Simulation summary

CdSnO3 [R32], +3% biaxial strain in the (11-20) plane, other dimensions held by MACE-MPA-0 (machine-learned potential) -> total energy per atom referenced to zero strain 20.65 meV per atom, average in-plane normal stress (+ tensile, − compressive) 7.700 GPa
AgFeS2O8 [No. 12] by PBE -> maximum site-projected spin moment 3.982 Bohr magnetons